Calculations on cubic ruthenium metal (Fm-3m) (under uniaxial strain perpendicular to (111), in-plane lattice parameters fixed) with DFT (PBEsol) yield a true stress in tension at 1.2% strain of 7.93 GPa and a true stress in tension at 3% strain of 18.5 GPa.

Calculations on an ordered monolayer of the phosphonic acid C18H39O3P (R-PO(OH)2 → RPO3H* + ½ H2, R = octadecyl) on bare TiN(100) (4.48 molecules per nm², 2 per cell) with BEEF-vdW on rev-vdW-DF2 geometries (remark: this kind of calculation missed its lab check; such changes were mostly too negative) yield a work function shift ΔΦ on coating of 0.51 eV.

With PBEsol ΔSCF on HSE06 geometries, we obtain for a C atom (bonded to 1 N at 1.43 Å and 3 C at 1.64 to 1.69 Å; bonded to the added N; 0.9 Å into the 4H-SiC from the interface at the Si face (0001) of 4H-SiC) at a regular C-C bond with added NH (charge 0; 0.1 Å into the 4H-SiC from the interface at the Si face (0001) of 4H-SiC) in a stack of SiO2 on the polar faces of 4H-SiC (model 4) (remark: atoms' shifts narrowly missed their lab check; one small model of the interface; a bond of the stack has broken; the named bond stays whole, and another breaks) a C 1s core-level shift relative to the same atom in the defect-free structure of 0.87 eV, a ΔEB^initial(C 1s) vs. the same atom without the defect of 0.94 eV and a contribution of final-state screening to the carbon 1s XPS shift compared with the same atom without the defect of -0.07 eV.

With DFT (PBEsol), we obtain for one adsorbed In atom on the bare (110) surface of RuO2 (unreacted on the surface) (remark: the same calculation in r2SCAN+rVV10 missed its lab check; the slab's magnetism may be an artefact) a −E_ads, relative to the free atom (positive for stable adsorption) of 3.08 eV.

With r2SCAN molecular dynamics, we obtain for the boron recoil atom in boron nitride (hexagonal BN structure, bonded to 3 N, 192-atom cell at 0 K, at r2SCAN+rVV10's lattice, kicked about 3° off [-1010], 3° from pointing at a bonded neighbour, on a line that passes 0.1 Å from the N atom 1.4 Å ahead, one trajectory after a recoil of 39.1 eV) a final number of boron vacancies (V_B) of 0.00, a final number of nitrogen vacancies (V_N) of 1, a final count of defect atoms (interstitials + shifted atoms + antisites) of 2, a number of same-species replacements of 1 and a final distance of the primary recoil atom from its original lattice site of 0.3 Å.

Calculations on the etch step (*Si)2(*SiF)SnF + F2(g) → (*Si)2SnF2 + *SiF2 (F2 breaking the Sn-Si dimer bond; Sn in place of the reacting Si atom) on Si(100)-(2×1), with one F on each dimer atom (1.18 nm² cell) with rev-vdW-DF2//r2SCAN+rVV10 (remark: not checked against measurements) yield a reaction energy ΔEr (product relative to isolated reactants) of -7.19 eV.

With HSE06 ΔSCF on r2SCAN+rVV10 geometries, we obtain for a Si atom (bonded to 3 H, and to O of the surface) of intact adsorbed SiH4 on hydroxylated wurtzite ZnO(0001), with 5.6 bridging OH per nm² (coverage 0.92 per nm²) (remark: not checked against measurements; the slab has an unscreened polarization field; at best metastable, as a reacted form is lower; a bond of the surface opens) a Si 2p3/2 BE shift from Si with 4 bonded H neighbors in SiH4 vapor of -2.75 eV.

Calculations on an ordered alloy with Sb on 1 of 16 Mo sites in Mo (Im-3m) (neutral Mo15Sb cell of symmetry Pm-3m, in tension along [100], other stresses relaxed) with r2SCAN meta-GGA (remark: not checked against measurements; earlier instabilities weren't tested) yield an ideal tensile strength (first maximum of the true stress) of 24.1 GPa, an engineering strain corresponding to the ideal tensile strength of 13.7 % and a solute-induced relative change in the host's ideal strength in tension of -23.7 %.

Calculations on an ordered monolayer of the carboxylic acid C12H25NO2 (R-COOH → RCOO* + H*, R = 11-aminoundecyl, H* on a surface anion) on bare AlN(10-10) (3.24 molecules per nm², 1 per cell) with BEEF-vdW on rev-vdW-DF2 geometries (remark: not checked against measurements) yield a per-molecule reaction energy ΔEr (from the uncoated surface and gaseous reactant, ΔEr < 0 favorable) of -5.10 eV.

With ωB97M-V/C-PCM//B3LYP-D4, we obtain for the aqueous cleavage of the Si-Si bond of SiH(SiH3)2-SiH3 (a cluster model of silicon) by OH⁻ (3 further explicit waters, etchant at 1 mol/L, associative path) (remark: this method missed its lab check) a Gibbs free energy of the first intermediate (adduct) relative to the separated reactants at 25 °C of 30.1 kJ mol⁻¹ and a Gibbs energy change from the separated reactants to transition state 2 (Si–Si bond scission) at 25 °C of 48.9 kJ mol⁻¹.

With HSE06 hybrid DFT, we obtain for a cadmium-on-hafnium substitution in baddeleyite-type hafnium dioxide (charge -1, spin 1/2, about C1 symmetry, nucleus: O with 3 Hf at 2.07 to 2.15 Å, 2.39 Å from the atom with the most spin) (remark: this charge is never the stable one) a ¹⁷O HFC principal value Aii (lowest in magnitude) of -0.83 MHz, an intermediate-magnitude principal value of the ¹⁷O hyperfine tensor of -1.51 MHz, a ¹⁷O A-tensor eigenvalue of largest magnitude of -94.0 MHz and a core contribution to the ¹⁷O Fermi contact term of 26.3 MHz.

Calculations on a single Al adatom at an A step (with a square microfacet) of Re(0001) with r2SCAN+rVV10 yield a relative energy of the lower-edge step site (terrace = 0) of -1.098 eV.

Calculations on a silicon-on-germanium substitution adjacent to an aluminum-on-germanium substitution in rutile germanium oxide (P42/mnm) (Q = 0, S = 1/2, point group ~Cs) with DD-PBE0 on HSE06 geometries yield a net unpaired spin on all aluminum atoms combined of -0.01 electrons, a net unpaired spin on all germanium atoms combined of -0.01 electrons, a net unpaired spin on all oxygen atoms combined of 1.03 electrons and a net unpaired spin on all silicon atoms combined of -0.01 electrons.

With optB88-vdW on rev-vdW-DF2 geometries, we obtain for an ordered monolayer of the carboxylic acid C11H5F17O2 (R-COOH → RCOO* + ½ H2, R = 1H,1H,2H,2H-perfluorodecyl) on clean (110) facet of NiAl (remark: not checked against measurements; a small difference, which magnifies errors) a grafting energy per additional molecule between grafting densities of 2.47 and 2.89 nm⁻² (negative = favourable) of -3.6 eV and a grafting energy per additional molecule between grafting densities of 2.89 and 3.46 nm⁻² (negative = favourable) of -2.8 eV.

With r2SCAN meta-GGA, we obtain for a calcium-on-carbon substitution in 4H-silicon carbide (P63mc) (4H, hexagonal C site, q=+3, 1 unpaired e⁻, Ca displaced from the lattice site) (remark: rough, as its electronic state depends on the k-points) a Ca–Si distance for the 2 nearest Si atoms among the neighbors of Ca and of its initial site of 2.42 Å, a longitudinal force constant between Ca and each of the 2 nearest Si atoms neighboring it or its starting site of 11.4 eV/Å², a Ca–C distance for the 2 nearest C atoms among the neighbors of Ca and of its initial site of 2.51 Å, a longitudinal force constant between Ca and each of the 2 nearest C atoms neighboring it or its starting site of 2.4 eV/Å², a calcium–carbon separation for the 3rd to 4th closest C atoms in the combined coordination environment of Ca and its starting site of 2.55 Å and a Ca–C bond-stretching force constant (3rd to 4th closest C atoms among the neighbours of Ca and of its original site) of 1.9 eV/Å².

With ωB97X-D3(BJ), we obtain for the transition state of the gas-phase ligand exchange Mo(CH2CHCH2)Cp(CO)2 + AlH(CH3)2 → MoHCp(CO)2 + Al(CH2CHCH2)(CH3)2 (singlet path, step 2 of 2) an absolute value of the imaginary frequency of 145 cm^-1, a length of the extra molybdenum-aluminum bond connecting the two reaction partners of 2.85 Å, a Mo-Al Mayer bond order (extra bond between the reactants) of 0.25 and a net charge of the first reactant fragment from Hirshfeld population analysis of 0.12 e.

With DFT (PBEsol), we obtain for the band of the Si-H stretch of SiH bonded to three Rh (one mode per cell) at the reacting site after the step SiH2Cl* → SiH2* + Cl* (earlier: SiH2Cl2 dissociates at its bond to Cl) on clean Rh(111) surface (1.0 nm² supercell) (remark: not checked against measurements; the product may have lower forms) a surface-normal component of the infrared intensity per cell of 25 km/mol.

Calculations on a hydroxyl's H at interstitial H (charge +1) in amorphous mixed oxide of indium, gallium and zinc in the atomic proportions 2:2:1 with r2SCAN meta-GGA (remark: such values missed their lab check, which had only other elements; a learned potential made the glass; some sites include a lasting rearrangement of the glass) yield a ²H quadrupole coupling constant magnitude C_Q averaged over the 4 sites where the parent O is coordinated by 3 In of 0.218 MHz.

Calculations on an O atom (bonded to 3 In and 1 Ga; 2.77 Å from the defect) at an O vacancy with one H 3.6 Å away (charge -1; as H on metal; the missing O was bonded to 2 In and 1 Zn; the metals nearest to the vacant site are In at 1.6 Å, In at 2.1 Å, In at 2.2 Å, Zn at 2.6 Å and Zn at 3.1 Å) in amorphous mixed oxide of indium, gallium and zinc in the atomic proportions 3:1:1 with r2SCAN meta-GGA (remark: not checked against measurements; a learned potential made the glass; it may ionize in a larger cell; metals trap two of the electrons, and in HSE06 such forms are almost never as stable as charge +1; without the cell's charged background, about 0.2 eV higher per unit of positive charge; with the core hole its sign may differ) yield an O 1s binding energy shift without final-state effects, relative to the O average in the defect-free film of -0.16 eV and an O 1s BE shift (initial state only, same atom, defective minus pristine) of -0.01 eV.

With HSE06 hybrid DFT, we obtain for near-interface V_Ge in a SiO2/Si0.75Ge0.25(110) stack (Si0.75Ge0.25 strained to the Si lattice) (d_int = 6.8 Å in Si0.75Ge0.25 (interface #1), 1NN shell: 1 Ge, 3 Si) (remark: one site in one model; one charge is only metastable; the defect moves or rebonds away from this site; this method missed its lab check) an energy of the -2/-3 transition level relative to the valence-band edge of Si0.75Ge0.25 of 1.29 eV, a depth of the (-2/-3) level below the Si0.75Ge0.25 conduction band minimum of -0.39 eV, a -2/-3 CTL referenced to the VBM of amorphous SiO2 of 5.11 eV and a (-2/-3) charge transition level below the CBM of amorphous SiO2 of 2.36 eV.

With HSE06-D3//r2SCAN+rVV10, we obtain for AlEt3 adsorbed on fluorinated β-Ga2O3(010), with 2.9 terminal F and 8.7 bridging F per nm² (coverage 0.73 per nm², reacted: split into AlC2H5 (on F) and 2 × C2H5 (on Ga), 2 Al-C bonds opened) (remark: not checked against measurements; counts from the monomer, though the vapour can be largely dimers; the surface is metastable, as it has a lower form; other products may be lower) a reactive chemisorption energy, gas-phase reference (negative = exothermic) of -4.14 eV.

With optB88-vdW//rev-vdW-DF2, we obtain for atomic H adsorbed on Al-terminated γ-TiAl(110) precovered with 4.4 Al(CH3) per nm² (1.37 nm² cell) (remark: the same calculation in rev-vdW-DF2 missed its lab check on clean surfaces) a formation energy relative to H2(g) of 0.02 eV and an adsorption energy penalty vs. the clean surface (positive = weaker binding) of 0.57 eV.

Calculations on an O atom (bonded to 2 In and 2 Zn at 1.92 to 2.41 Å) in amorphous In-Ga-Zn oxide (In:Ga:Zn = 2:1:3) (defect-free, quenched sample 3) with r2SCAN with semicore states (remark: such values missed their lab check; a learned potential made the glass) yield a ¹⁷O quadrupolar coupling constant C_Q of -4.08 MHz.

With r2SCAN meta-GGA, we obtain for F at a vacancy trap on the Ti sublattice of tetragonal CNTi2 (I41/amd) (F in V_Ti (5 Ti, 1 C nearby), displaced host C, solution energy with vacancy formation, F from HF, H2 released, μ_Ti = elemental Ti) (remark: not checked against measurements) a solution energy without ZPE correction of 5.54 eV and a ZPE-corrected solution energy of 5.48 eV.